HSE06 hybrid DFT predicts that the (W$_{\mathrm{Hf}}$–H$_{\mathrm{i}}$) defect complex in ordered Hf$_{0.5}$Zr$_{0.5}$O$_{2}$ (Pc) (polar orthorhombic phase, Hf and Zr in alternate (001) planes, charge -1, spin 1, about C1 symmetry, nucleus: Hf with 7 O at 2.04 to 2.28 Å, 3.34 Å from the atom with the most spin) (remark: hardly checked against measurements for such a metal; the isotropic part lacks core polarization) has an isotropic ¹⁷⁷Hf hyperfine coupling a of 4.36 MHz and an axial ¹⁷⁷Hf hyperfine coupling b (A∥ = a + 2b) of 0.28 MHz.
PBEsol ΔSCF on r2SCAN+rVV10 geometries predicts that a Zr atom (bonded to 4 Cl, and to F of the surface) of intact adsorbed ZrCl4 on β-Si3N4(0001) with 6.0 F and 6.0 NH per nm² (coverage 0.67 per nm²) (remark: not checked against measurements; less sure, as electrons probably drifted into a level that the hole pulls down; less sure for a transition metal in a compound) has a core-level Zr 3d5/2 binding-energy shift (relative to Zr bonded to 4 Cl in gaseous ZrCl4) of -1.16 eV.
PBEsol on r2SCAN geometries predicts that an Sn atom occupying an Ti site in amorphous Ti$_{35}$Al$_{15}$N$_{50}$ (averaged over sites) (remark: not checked against measurements; a learned potential made the glass; some hops don't start from their lowest state; some hops end in hardly any well; sites were chosen for an easy hop of the host's atom) has a barrier to hop into a neighbouring Ti vacancy of 0.68 eV.
PBE0-D3(BJ) on r2SCAN+rVV10 geometries predicts that the reaction S-S + HBr → S-Br + H-S of one molecule with one S-S bond in amorphous GeS2 (at one 2.05 Å bond picked for a low transition state, with the attacked S bonded to 1 S and 1 Ge, and the leaving S to 1 S and 1 Ge at an angle of 101° to the bond) (remark: the same calculation in r2SCAN+rVV10 missed its lab check on reaction energies; a learned potential made the glass) has a reaction energy (from the free gas and the empty glass, negative if favourable) of -0.27 eV.